{"formula": "(110) CuAu-type NaBi surface", "case": "9.6 Å film", "expt.": "bulk NaBi (L1_0, P4/mmm): band gap 0 eV (a metal, no gap)", "xc": "AM05", "computed band gap [eV]": 0.00}
{"formula": "(110) FeCoB surface", "sg": "Fmmm, No. 69", "case": "7.1 Å film", "xc": "r2SCAN+rVV10", "work function [eV]": 4.34}
{"formula": "(100) ordered Ge₀.₅Si₀.₅O₂ surface", "sg": "P4̄2₁m, No. 113", "case": "4.4 Å film", "xc": "HSE06@PBE", "electron affinity [eV]": 3.59}
{"formula": "WMo", "sg": "Cmmm", "case": "(010) surface, 11.2 Å film", "xc": "PET-OMAD-S (machine-learned potential)", "surface energy [J/m2]": 3.25}
{"formula": "W₃Ti₅Si₆Ge₂", "sg": "Pmm2, No. 25", "case": "As-on-Si substitution (next to 2 Ge, 4 Si, 3 Ti and 3 W), 16.7% As", "xc": "DFT (LDA)", "density of states within about 0.4 eV of the Fermi level [states/eV per atom]": 0.535}
{"formula": "(001) c-Si surface", "case": "16.3 Å film, hydrogen-capped", "xc": "HSE06@PBE", "ionization potential [eV]": 5.19}
{"formula": "CsCl-type RuSi", "sg": "Pm-3m", "xc": "DFT-PBEsol", "density of states within about 0.4 eV of the Fermi level [states/eV per atom]": 0.143}
{"formula": "Al₃GaTe₂SeS", "sg": "P3m1, No. 156", "xc": "PET-OMAD-S+D3(BJ) (machine-learned potential)", "formation energy [eV/atom]": -0.44}
{"formula": "(100) In₃P₂Sb surface", "sg": "I4̄m2, No. 119", "case": "4.3 Å film", "xc": "HSE06+D3(BJ)", "electron affinity [eV]": 3.31}
{"formula": "ordered Si₀.₅Ge₀.₂₅Sn₀.₂₅", "sg": "R3m, No. 160", "case": "neutral interstitial Si, 52-atom cell", "xc": "DFT-PBE", "largest shift of a host atom [Å]": 0.123}
{"formula": "Nb₂W₂S₅Te₃", "sg": "Pm, No. 6", "xc": "DFT-PBE", "remark": "doubtful: it includes the strain energy of another functional's geometry", "formation energy [eV/atom]": -0.65}
{"formula": "(100) Si₃GeSn₂ surface", "sg": "Imm2, No. 44", "case": "8.2 Å film, hydrogen-capped", "xc": "HSE06@PBE", "computed smallest direct gap [eV]": 1.509}